We ran rVV10 on the Ga_Ge defect in Br4GeSr (space group C2, No. 5) (sublattice concentration 1/6) and found that its total magnetic moment per cell is 1 μB and its maximum spin magnetic moment on a single atom is 0.311 μB.
When the Sn_Se defect (site 1 of 2) in epsilon-InSe (sublattice concentration 1/16) is calculated with DD-RSH-CAM (remark: doubtful), the total magnetic moment per cell is 2 μB and the maximum spin magnetic moment on a single atom is 0.575 μB.
We ran MS0 on the O_F defect in F6Na2Ti (space group P-31m, No. 162) (sublattice concentration 1/18) and found that its total magnetic moment per cell is 1 μB and its maximum spin magnetic moment on a single atom is 0.747 μB.
When the Mo_I defect (site 2 of 4) in AuI4NaO12 (space group P1, No. 1) (sublattice concentration 1/8) is calculated with v2-sregTM, the total magnetic moment per cell is 1.021 μB and the maximum spin magnetic moment on a single atom is 0.495 μB.
When the Ag_Ir defect in Al3IrTi2 (space group P63/mmc, No. 194) (sublattice concentration 1/6) is calculated with DFT (PBEsol) (remark: doubtful), the total magnetic moment per cell is 3.991 μB.
When the I_i× defect in BaFeIO6 (space group P312, No. 149) (27 atoms per supercell) is calculated with r²SCAN+rVV10 (remark: not the ground state), the total magnetic moment per cell is 14 μB and the maximum spin magnetic moment on a single atom is 3.938 μB.
When the Vac_Al× defect (site 2 of 3) in ordered In0.4Al0.6N (space group R3m, No. 160) (40 atoms per supercell) is calculated with r²SCAN+D3(BJ)-ATM, the total magnetic moment per cell is 3 μB and the maximum spin magnetic moment on a single atom is 0.554 μB.
We ran r²SCAN+rVV10 on the Na_Fe defect in FeGa3 (space group P42/mnm, No. 136) (sublattice concentration 1/8) (remark: doubtful) and found that its total magnetic moment per cell is 1.072 μB and its maximum spin magnetic moment on a single atom is 1.223 μB.
We ran DFT (PBEsol) on Na substituting for Ba (20-fold site) in orthorhombic Ba2SiO4 (space group Pnma) (1 in 8) and found that its total magnetic moment per cell is 0.963 μB and its maximum spin magnetic moment on a single atom is 0.158 μB.
We ran DFT (PBEsol) on the Ge_O defect in scheelite-type LuO4V (space group I41/a, No. 88) (sublattice concentration 1/16) and found that its total magnetic moment per cell is 2 μB.
When the Vac_Li× defect in tetragonal antiperovskite ClHLi2O (40 atoms per supercell) is calculated with DFT-LDA, the total magnetic moment per cell is 0.956 μB and the maximum spin magnetic moment on a single atom is 0.181 μB.
When a neutral H interstitial in Cs2PbCl2At2 (space group I4/mmm) (35-atom cell) is calculated with HSE06 hybrid DFT, the total magnetic moment per cell is 1 μB.